Calculated properties

formula, space group, case, method, remark, result
GaAlAsSb, #156, using the GaAlPSb cell parameters, DFT (r2SCAN), -, modulus of rigidity (Hill average) 38.88 GPa; polycrystalline Young's modulus (Hill) 100.3 GPa; elastic stiffness coefficient c11 138.7 GPa; elastic stiffness coefficient c12 57.48 GPa; elastic stiffness coefficient c13 41.55 GPa
ordered Hg₀.₂₅Zn₀.₇₅S, #156, "+1.5% equibiaxial strain in (0001), other strain components zero", DFT-PBE, doubtful, mean clamped-ion dielectric constant 7.014; directionally averaged long-wavelength refractive index 2.648
RbLaTiO₄, #107, -, SevenNet-l3i5 (machine-learned potential), without LO-TO splitting, highest Γ-point phonon frequency 866 cm^-1
W₃Ta₅, #10, -, DFT (r2SCAN), -, mean Ta-site bond distance (CN = 8) 2.833 Å
α-Ti₃AlC₂, -, ε_biax = -0.5% in the (0001) plane, PET-MAD-S 1.6 (machine-learned potential), -, energy difference ΔE with respect to the unstrained lattice 0.710 meV/atom; direction-averaged in-plane stress σ_ip (positive for tension) -1.786 GPa
GaAlO₃, #8, ε_biax = -3% in the (001) plane, DFT-PBE, -, directionally averaged hole effective mass (harmonic mean) 2.708 m_0; energy difference ΔE with respect to the unstrained lattice 20.16 meV/atom; direction-averaged in-plane stress σ_ip (positive for tension) -9.948 GPa
TaMoS₄, -, freestanding sheet, rev-vdW-DF2, -, work function Φ 6.1 eV
ordered Sn₀.₅Ge₀.₂₅Si₀.₂₅, #6, under uniaxial strain of -1% in the [001] direction, DFT (r2SCAN), -, atomic volume 28 Å^3/atom
TiAlO3, R3c, -, DFT-PBEsol, -, mean density of states in a window of roughly ±0.2 eV centred on E_F 0.499 states/eV per atom; spin polarization around the Fermi energy 99.55 %; maximum atom-resolved spin moment 0.679 μB
HfZr₃C₂N₂, #8, -, PET-OMAD-S (machine-learned potential), -, heat of formation -1.5 eV/atom
Co₂Au₂In₃Al₃, #6, ε_biax = +1.2% in the (001) plane, DFT-PBE, -, d_max from Al to its first coordination shell 2.960 Å; strain perpendicular to the (001) plane -1.347 %
NaLaZr₂O₆, #44, ε_biax = +3.6% in the (001) plane, SevenNet-0 (machine-learned potential), -, lowest optical-branch frequency at the BZ center (negative for an imaginary mode) -44.09 cm^-1